First-principles data

We ran HSE06 on Ru on Cd's site in zinc-blende CdTe (F-43m) and found that its ZPL (h⁺ capture at q = -1) is 0.99 eV, its relaxation energy E_rel (hole capture, initial charge -1) is 0.14 eV, its luminescence band maximum for radiative capture of a hole by the defect with charge -1 is 0.85 eV and its luminescence band width at 300 K for capture of a hole by the defect with charge -1 is 0.20 eV.

When Nb on Zn's site in MgZnO2 (Pmc21) (an ordered alloy) is calculated with DD-RSH-CAM, the ZPL (h⁺ capture at q = +2) is 3.38 eV, the relaxation energy E_rel (hole capture, initial charge +2) is 1.46 eV, the average phonon energy ⟨ħω⟩ for hole trapping at a defect of charge +2 is 78 meV, the HR factor S, lower limit (h⁺ capture, charge state +2) is 18.8, the classical barrier for nonradiative hole capture in charge state +2 is 0.63 eV and the luminescence band maximum for radiative capture of a hole by the defect with charge +2 is 1.92 eV.

When a vanadium-for-aluminum substitution in Al2AsSb (P-4m2, No. 115) (an ordered alloy) is calculated with HSE06 (remark: this method missed its lab check on levels), the ZPL (h⁺ capture at q = -1) is 0.98 eV, the relaxation energy E_rel (hole capture, initial charge -1) is 0.20 eV, the average phonon energy ⟨ħω⟩ for hole trapping at a defect of charge -1 is 27 meV, the HR factor S, lower limit (h⁺ capture, charge state -1) is 7.2, the classical barrier for nonradiative hole capture in charge state -1 is 0.78 eV and the luminescence band maximum for radiative capture of a hole by the defect with charge -1 is 0.78 eV.

We ran DD-RSH-CAM on Re on Zn's site in MgZn3Se4 (P-43m) (an ordered alloy) and found that its ZPL (h⁺ capture at q = 0) is 1.49 eV, its relaxation energy E_rel (hole capture, initial charge 0) is 0.49 eV, its average phonon energy ⟨ħω⟩ for hole trapping at a defect of charge 0 is 22 meV, its HR factor S, lower limit (h⁺ capture, charge state 0) is 21.8, its classical barrier for nonradiative hole capture in charge state 0 is 0.51 eV and its luminescence band maximum for radiative capture of a hole by the defect with charge 0 is 1.00 eV.

When a vanadium-for-aluminum substitution in CuAu-ordered AlAs2Ga (an ordered alloy) is calculated with r2SCAN with HSE06 band edges (remark: this method missed its lab check on levels), the ZPL (h⁺ capture at q = -1) is 1.59 eV, the relaxation energy E_rel (hole capture, initial charge -1) is 0.17 eV, the average phonon energy ⟨ħω⟩ for hole trapping at a defect of charge -1 is 23 meV, the HR factor S, lower limit (h⁺ capture, charge state -1) is 7.2, the classical barrier for nonradiative hole capture in charge state -1 is 3.01 eV and the luminescence band width at 300 K for capture of a hole by the defect with charge -1 is 0.23 eV.